N substituting for P in In3Ga3P2As4 (P2) (1 in 4) was studied in PBE, where its substitution energy equals 1.46 eV.